{"compound": "HfZrNb2Sn2", "space_group": "I4mm", "system": "Sb substituting for Sn (next to 4 Hf, 4 Nb and 1 Zr), 1 in 10", "method": "HSE06 hybrid DFT", "electronic density of states near the Fermi level (within about 0.4 eV) [states/eV per atom]": 0.386}
{"compound": "Pt3Sn4", "space_group": "R-3m", "system": "neutral Pt vacancy (next to 1 Pt and 7 Sn), 28-atom cell", "method": "HSE06 hybrid DFT", "electronic density of states near the Fermi level (within about 0.4 eV) [states/eV per atom]": 0.305}